DFT results

[DFT-r2SCAN] Co5Ga3 in Cmmm, no. 65: highest phonon frequency = 292 cm-1, mean phonon frequency = 196 cm-1, Debye temperature of the mean phonon frequency = 376 K, widest phonon gap = 0 cm-1, zero point energy = 36.4 meV/atom, isochoric specific heat at 298 K = 0.366 J/(g K)